Crystal; System; Functional; Remark; Result
hydroxylated bixbyite In2O3(111), with 3.4 bridging OH per nm²; "reaction O-H* + O-InMe(dmp)* → (O)2In(dmp)* + CH4 (later ligand exchange; following O-H* + InMe2(dmp) → O-InMe(dmp)* + CH4; the grafted In is bonded to one O and one OH of the surface; dmp = 3-dimethylaminopropyl), 1.78 nm² cell"; transition-state theory on r²SCAN+rVV10; "this method missed its lab check on barriers; a lower path may exist; may be largely strain"; "log10 of the rate constant of crossing the barrier in s⁻¹ (100 °C) -9.3; log10 of the rate constant of crossing the barrier in s⁻¹ (200 °C) -4.4; log10 of the rate constant of crossing the barrier in s⁻¹ (300 °C) -1.3; log10 of the rate constant of crossing the barrier in s⁻¹ (400 °C) 1.0"
β-Si3N4(0001) with 6.0 NH2 and 6.0 NH per nm²; reaction N-H* + Al2Me6 → N-Al2Me5* + CH4 (first ligand exchange), 1.50 nm² cell; transition-state theory on rev-vdW-DF2//r²SCAN+rVV10; "r2SCAN+rVV10 missed its lab check on barriers; a lower path may exist"; "log10 of the rate constant of crossing the barrier in s⁻¹ (from the adsorbed state, 100 °C) -3.0; log10 of the rate constant of crossing the barrier in s⁻¹ (from the adsorbed state, 200 °C) 0.4; log10 of the rate constant of crossing the barrier in s⁻¹ (from the adsorbed state, 300 °C) 2.6; log10 of the rate constant of crossing the barrier in s⁻¹ (from the adsorbed state, 400 °C) 4.2"
α-cristobalite SiO2(101) with 4.9 single silanols per nm²; "reaction O-Ni(acac)* + H2S → O-Ni(SH)* + Hacac (co-reactant's ligand exchange; following O-H* + Ni(acac)2 → O-Ni(acac)* + Hacac; the grafted Ni is bonded to one O and one OH of the surface), 1.63 nm² cell"; transition-state theory on HSE06-D3(BJ)//r²SCAN+rVV10; "r2SCAN+rVV10 missed its lab check on barriers; the products lie above the transition state"; "log10 of the rate constant of crossing the barrier in s⁻¹ (from the adsorbed state, 300 °C) 9.7; log10 of the rate constant of crossing the barrier in s⁻¹ (from the adsorbed state, 400 °C) 10.1"
clean Ge(111)-2×2 with adatoms; "reaction Si3H8(g) → Si3H7* + H* (dissociative adsorption; Si3H7 goes to the Ge rest atom and H to the Ge adatom) at an adatom and the nearest rest atom (bare Ge and bare Ge), 1.66 nm² cell"; transition-state theory on HSE06-D3(BJ)//r²SCAN+rVV10; r2SCAN+rVV10 missed its lab check on barriers; "log10 of the rate constant of crossing the barrier in s⁻¹ (from the adsorbed state, 300 °C) 6.3; log10 of the rate constant of crossing the barrier in s⁻¹ (from the adsorbed state, 400 °C) 7.0; log10 of the rate constant of crossing the barrier in s⁻¹ (from the adsorbed state, 500 °C) 7.5"
clean Si(001)-2×1 with +1.5% in-plane biaxial strain; reaction SiH2Cl2(g) → SiHCl2* + H* (dissociative adsorption) at the two atoms of one dimer (bare Si and bare Si), 2.44 nm² surface cell; transition-state theory on HSE06-D3(BJ)//r²SCAN+rVV10; r2SCAN+rVV10 missed its lab check on barriers; "log10 of the rate constant of crossing the barrier in s⁻¹ (from the adsorbed state, 400 °C) 9.7; log10 of the rate constant of crossing the barrier in s⁻¹ (from the adsorbed state, 600 °C) 10.2"
hydroxylated rutile SnO2(110), with 4.7 terminal OH and 4.7 bridging OH per nm²; reaction O-H* + InCp → O-In* + CpH (first ligand exchange), 1.29 nm² cell; transition-state theory on HSE06-D3(BJ)//r²SCAN+rVV10; "r2SCAN+rVV10 missed its lab check on barriers; a higher saddle may lie on the way; its electronic state is in doubt; sensitive to the slab's thickness; the path was followed in a higher electronic state"; "log10 of the rate constant of crossing the barrier in s⁻¹ (from the adsorbed state, 100 °C) 7.2; log10 of the rate constant of crossing the barrier in s⁻¹ (from the adsorbed state, 200 °C) 8.7; log10 of the rate constant of crossing the barrier in s⁻¹ (from the adsorbed state, 300 °C) 9.7; log10 of the rate constant of crossing the barrier in s⁻¹ (from the adsorbed state, 400 °C) 10.4"
a-Ta2O5 slab with a surface OH concentration of 4.7 per nm²; "reaction O-TiCl3* + H2O → O-TiCl2(OH)* + HCl (co-reactant's ligand exchange; following O-H* + TiCl4 → O-TiCl3* + HCl; the grafted Ti is bonded to two O and one OH of the surface), 1.27 nm² supercell"; transition-state theory on r²SCAN+rVV10; "this method missed its lab check on barriers; a higher saddle may lie on the way; one patch of a glass that a learned potential made; the barrier may be largely the molecule's release from another site; the products lie above the transition state"; log10 of the rate constant of crossing the barrier in s⁻¹ (from the adsorbed state, 400 °C) 4.9
ZnF2(110) facet; ligand transfer F* + BBr3 → Br* + BFBr2, which hands Br to a top Zn atom (originally bonded to 5 F), 1.65 nm² surface cell; transition-state theory on RPBE//r²SCAN+rVV10; "r2SCAN+rVV10 missed its lab check on barriers; a higher saddle may lie on the way; a lower path may exist"; "log10 of the rate constant of crossing the barrier in s⁻¹ (from the adsorbed state, 150 °C) 10.0; log10 of the rate constant of crossing the barrier in s⁻¹ (from the adsorbed state, 250 °C) 10.7"
Ge(110) with H termination away from the reaction site; reaction F* + H* → HF(g) (recombinative desorption) at two bonded surface atoms (Ge-F and Sn-H), 1.36 nm² surface cell; transition-state theory on r²SCAN+rVV10; this method missed its lab check on barriers; "log10 of the rate constant of crossing the barrier in s⁻¹ (300 °C) -3.5; log10 of the rate constant of crossing the barrier in s⁻¹ (400 °C) -1.1; log10 of the rate constant of crossing the barrier in s⁻¹ (500 °C) 0.8"
AlAs(110) slab, otherwise clean; reaction H* + H* → H2(g) (recombinative desorption) at two top atoms that face each other across a trough (Al-H and As-H), 1.36 nm² supercell; transition-state theory on HSE06-D3(BJ)//r²SCAN+rVV10; r2SCAN+rVV10 missed its lab check on barriers; "log10 of the rate constant of crossing the barrier in s⁻¹ (400 °C) 8.5; log10 of the rate constant of crossing the barrier in s⁻¹ (550 °C) 9.3; log10 of the rate constant of crossing the barrier in s⁻¹ (700 °C) 9.9"
clean GaP(001)-(2×4), heterodimer-terminated; "reaction PH2C(CH3)3(g) → PHC(CH3)3* + H* (dissociative adsorption; PHC(CH3)3 goes to the Ga atom and H to the P atom) at the two atoms of one dimer (bare Ga and bare P), 2.36 nm² supercell"; transition-state theory on HSE06-D3(BJ)//r²SCAN+rVV10; r2SCAN+rVV10 missed its lab check on barriers; "log10 of the rate constant of crossing the barrier in s⁻¹ (from the adsorbed state, 400 °C) 5.2; log10 of the rate constant of crossing the barrier in s⁻¹ (from the adsorbed state, 550 °C) 6.7; log10 of the rate constant of crossing the barrier in s⁻¹ (from the adsorbed state, 700 °C) 7.6"
clean GaSb(110); "reaction GaCl3(g) → GaCl2* + Cl* (dissociative adsorption; GaCl2 goes to the Sb atom and Cl to the Ga atom) at two bonded surface atoms (bare Ga and bare Sb), 1.58 nm² cell"; transition-state theory on rev-vdW-DF2//r²SCAN+rVV10; r2SCAN+rVV10 missed its lab check on barriers; "log10 of the rate constant of crossing the barrier in s⁻¹ (from the adsorbed state, 400 °C) 7.0; log10 of the rate constant of crossing the barrier in s⁻¹ (from the adsorbed state, 550 °C) 8.1; log10 of the rate constant of crossing the barrier in s⁻¹ (from the adsorbed state, 700 °C) 8.8"
a-InGaZnO4 slab with a surface OH concentration of 6.9 per nm²; reaction OH* + H2O2 → OOH* + H2O (surface group's replacement), 1.16 nm² supercell; transition-state theory on HSE06-D3(BJ)//r²SCAN+rVV10; "not checked against measurements; a higher saddle may lie on the way; one patch of a glass that a learned potential made; the products lie above the transition state"; log10 of the rate constant of crossing the barrier in s⁻¹ (from the adsorbed state, 400 °C) 6.4
Si0.5Ge0.5 (100) (2x1, H termination, 1 H/dimer atom); reaction Si-H* + ZrCp(NMe2)3 → Si-Zr(C5H5)(NMe2)2* + HNMe2 (ligand exchange on a hydrogen-ended surface), 1.22 nm² surface cell; transition-state theory on HSE06-D3(BJ)//r²SCAN+rVV10; "not checked against measurements; a lower path may exist; one random arrangement of the alloy"; "log10 of the rate constant of crossing the barrier in s⁻¹ (from the adsorbed state, 100 °C) 6.0; log10 of the rate constant of crossing the barrier in s⁻¹ (from the adsorbed state, 200 °C) 7.4; log10 of the rate constant of crossing the barrier in s⁻¹ (from the adsorbed state, 300 °C) 8.3; log10 of the rate constant of crossing the barrier in s⁻¹ (from the adsorbed state, 400 °C) 8.9"
unpassivated Co(0001) surface; "reaction Co(C5H5)(CO)* → Co(C5H5)* + CO* (further dissociation; following CoCp(CO)2 → Co(C5H5)(CO)* + CO*; the grafted Co is bonded to four Co of the surface), 0.84 nm² surface cell"; transition-state theory on r²SCAN+rVV10; not checked against measurements; "log10 of the rate constant of crossing the barrier in s⁻¹ (100 °C) 9.4; log10 of the rate constant of crossing the barrier in s⁻¹ (200 °C) 10.4; log10 of the rate constant of crossing the barrier in s⁻¹ (300 °C) 11.0; log10 of the rate constant of crossing the barrier in s⁻¹ (400 °C) 11.4"
clean InN(0001) with a 2×2 In-adatom reconstruction; "reaction Si2H6(g) → SiH3* + SiH3* (dissociative adsorption; SiH3 goes to the In adatom and SiH3 to the In rest atom) at an adatom and the nearest rest atom (bare In and bare In), 1.30 nm² surface cell"; transition-state theory on rev-vdW-DF2//r²SCAN+rVV10; "r2SCAN+rVV10 missed its lab check on barriers; a lower path may exist; its electronic state is in doubt; the surface has already gained unpaired spins"; "log10 of the rate constant of crossing the barrier in s⁻¹ (from the adsorbed state, 400 °C) 5.7; log10 of the rate constant of crossing the barrier in s⁻¹ (from the adsorbed state, 550 °C) 6.9; log10 of the rate constant of crossing the barrier in s⁻¹ (from the adsorbed state, 700 °C) 7.8"